## ZrPtSi (P4222), +0.5% uniaxial strain along [100]
PET-OMAD-S (machine-learned potential) results
strain energy: 0.039 meV per atom
longitudinal stress in uniaxial tension (+) or compression (−): 0.187 GPa

## 3C-silicon carbide (F-43m, cubic), (111) plane strained biaxially by -1%
Tersoff (force field) results
strain energy: 3.921 meV per atom
⟨σ∥⟩ (tension positive): -6.350 GPa

## NbTiO4 (P4/mmm, tetragonal), +1.6% [001] uniaxial strain
MACE-MPA-0 (machine-learned potential) results
strain energy: 3.728 meV per atom
longitudinal stress in uniaxial tension (+) or compression (−): 7.340 GPa

## Sn2SSe3 (Pm, monoclinic), +0.8% [001] uniaxial strain
PET-OMAD-S+D3(BJ) (machine-learned potential) results
strain energy: 0.351 meV per atom
longitudinal stress in uniaxial tension (+) or compression (−): 0.639 GPa

## Sn2Ge2STe3 (Cm, monoclinic), (010) plane strained biaxially by +2%
PET-MAD-S 1.6 (machine-learned potential) results
strain energy: 3.967 meV per atom
⟨σ∥⟩ (tension positive): 1.061 GPa

## GeBi2Se2Te2, sheet, +2% uniaxial strain in its plane, at right angles to a shortest lattice vector
optB88-vdW results
strain energy: 1.885 meV per atom
uniaxial stress (tension positive): 1.332 N/m

## antimony selenide (Sb2Se3) (Pnma, orthorhombic), +1.5% equibiaxial strain in (100), other strain components zero
PBE+D3(BJ) results
strain energy: 3.340 meV per atom
⟨σ∥⟩ (tension positive): 1.351 GPa

## CdZn3S3Se (Pm, monoclinic), +1.5% equibiaxial strain in (001), other strain components zero
PET-MAD-S 1.6 (machine-learned potential) results
strain energy: 4.572 meV per atom
⟨σ∥⟩ (tension positive): 2.177 GPa

## sodium iridate (Na2IrO3) (C2/m, monoclinic), -2.4% [010] uniaxial strain
SevenNet-0 (machine-learned potential) results
strain energy: 2.260 meV per atom
longitudinal stress in uniaxial tension (+) or compression (−): -2.521 GPa

## NaAlAsI (Fmmm), -1% biaxial strain in the (010) plane
PBE results
strain energy: 1.128 meV per atom
⟨σ∥⟩ (tension positive): -0.543 GPa

## HgZnS2 (R3m, rhombohedral), (0001) plane strained biaxially by +3%
PBE results
strain energy: 12.05 meV per atom
⟨σ∥⟩ (tension positive): 2.770 GPa

## nisbite (nickel diantimonide), (010) plane strained biaxially by -0.8%
PET-MAD-S 1.6 (machine-learned potential) results
strain energy: 1.407 meV per atom
⟨σ∥⟩ (tension positive): -1.311 GPa

## awaruite (FeNi3), +1.5% [001] uniaxial strain
EAM (force field) results
strain energy: 1.722 meV per atom
longitudinal stress in uniaxial tension (+) or compression (−): 3.594 GPa

## Ca3AsSb (Pm-3m, cubic), -1.2% [110] uniaxial strain
PET-OMat-S (machine-learned potential) results
strain energy: 0.636 meV per atom
longitudinal stress in uniaxial tension (+) or compression (−): -0.519 GPa

## Pt4Pd3NiSi8 (Pm, monoclinic), (001) plane strained biaxially by +1%
PBEsol results
remark: doubtful
strain energy: 2.607 meV per atom

## marcasite-type RuSb2 (Pnnm), -2% biaxial strain in the (001) plane
PBEsol results
strain energy: 19.00 meV per atom
⟨σ∥⟩ (tension positive): -7.448 GPa

## ZrSnHf2Si2O12 (C2, monoclinic), -1% [010] uniaxial strain
PET-OMAD-S (machine-learned potential) results
strain energy: 0.260 meV per atom
longitudinal stress in uniaxial tension (+) or compression (−): -0.391 GPa

## wurtzite boron nitride, -2.4% [11-20] uniaxial strain
PET-OMAD-S (machine-learned potential) results
strain energy: 9.201 meV per atom
longitudinal stress in uniaxial tension (+) or compression (−): -21.32 GPa

## NaCu3F7 (C2/c, monoclinic), (010) plane strained biaxially by -3%
PET-OMat-S (machine-learned potential) results
strain energy: 9.633 meV per atom
⟨σ∥⟩ (tension positive): -4.207 GPa

## 2H-WSe2 (P63/mmc), +1% biaxial strain in the (0001) plane
PET-MAD-S 1.6+D3(BJ) (machine-learned potential) results
strain energy: 2.897 meV per atom
⟨σ∥⟩ (tension positive): 2.193 GPa

## anatase TiO2 (I41/amd), -2.25% uniaxial strain along [001], other dimensions held
r2SCAN results
strain energy: 4.395 meV per atom
longitudinal stress in uniaxial tension (+) or compression (−): -4.683 GPa

## HfSn2Se6, sheet, -0.75% biaxial strain in its plane
PET-MAD-S 1.6 (machine-learned potential) results
strain energy: 1.183 meV per atom
average in-plane stress (tensile positive): -0.604 N/m

## CoNi3Si8 (Pm-3m), +1% biaxial strain in the (001) plane
GFN1-xTB (tight binding) results
strain energy: 0.622 meV per atom
⟨σ∥⟩ (tension positive): 0.669 GPa

## TaMoCo2 (Cmmm, orthorhombic), +2.4% shear, axes [001] and [100]
PET-OMat-S (machine-learned potential) results
strain energy: 0.430 meV per atom
tangential stress: 0.424 GPa